| Crystal | Space group | Method | Result |
|---|---|---|---|
| Sr$_2$IO$_5$ | C2 | DFT (r2SCAN) | electron density-of-states effective mass 2.3 m_0; effective density of states in the conduction band at 300 K 8.6e+19 cm⁻³; splitting between the lowest CB and the next like-spin CB 3.33 eV; effective mass (holes) 13 m_0; hole DOS mass m$_{dh}$ 13 m_0; valence-band effective DOS at 300 K 1.1e+21 cm⁻³ |
| C$_2$H$_7$O$_8$PSr | P2$_1$/c | r²SCAN+rVV10 | E above hull 91 meV/atom; energy of cohesion 4.66 eV/atom; calculated density 2.60 g/cm^3 |
| HgZn2Cl6 | C2/c | r²SCAN+rVV10 | volume per atom 24.9 Å3/atom |
| C8H7BrO2Ru | P-1 | r²SCAN+rVV10 | 2p orbital population per O atom (occupied states) 4.4; centroid of the occupied O 2p PDOS (E$_{VBM}$ = 0) -6.40 eV; 4p orbital population per Br atom (occupied states) 5.5; centroid of the occupied Br 4p PDOS (E$_{VBM}$ = 0) -1.44 eV |
| Ca3(AsO4)2 | R-3m | DFT (r2SCAN) | As–O nearest-neighbor distance 1.67 Å; Ca–O nearest-neighbor distance 2.21 Å |
| La$_8$MgCo$_4$ | C2/m | DFT (r2SCAN) | mean atoms-in-molecules (AIM) basin volume for La 30.1 Å^3; mean atoms-in-molecules (AIM) basin volume for Mg 48.3 Å^3; mean atoms-in-molecules (AIM) basin volume for Co 25.0 Å^3 |
| LuCmTe3 | Cmcm | r²SCAN+rVV10 | E above hull 14 meV/atom; energy of cohesion 4.79 eV/atom; calculated density 8.53 g/cm^3; total moment μ$_{tot}$ 0.00 μB per formula unit; formation energy E$_f$ calculated with spin–orbit coupling (SOC) -1.517 eV/atom |
| C13H15Cl2NO2 | P-1 | r²SCAN+rVV10 | hole effective mass at 10° from [1$\bar{1}$$\bar{1}$] 5.9 m_0; m* of holes at 17° from the normal to (100) 11 m_0 |
| LiMo$_2$SbO$_8$ | C2/c | hybrid DFT (HSE06) | theoretical direct gap E$_g$^dir 2.83 eV; bandgap calculated with spin–orbit coupling (SOC) 2.78 eV; theoretical SOC-corrected minimum direct gap 2.81 eV |
| RbPaAt$_6$ | C2/m | r²SCAN+rVV10 | E above hull 5 meV/atom; calculated density 6.49 g/cm^3; formation energy E$_f$ calculated with spin–orbit coupling (SOC) -0.868 eV/atom |
| Hf$_3$Pd$_{12}$Ga | P4/mmm | DFT (r2SCAN) | plasma energy ħω_p 2.55 eV; root mean square (RMS) electron velocity on the Fermi surface 5.66 ×10⁵ m/s; ρλ 45.6 ×10⁻¹⁶ Ω m²; lowest Drude plasma frequency 1.85 eV; ω$_p$,max 2.84 eV; ρ × λ (best axis) 35.8 ×10⁻¹⁶ Ω m² |
| Ca$_4$Cu$_2$Al$_3$ | C2/m | DFT (r2SCAN) | Ca-3d N(E$_F$) per eV per Ca atom 0.47; Cu-3d N(E$_F$) per eV per Cu atom 0.090; Al-3p N(E$_F$) per eV per Al atom 0.43 |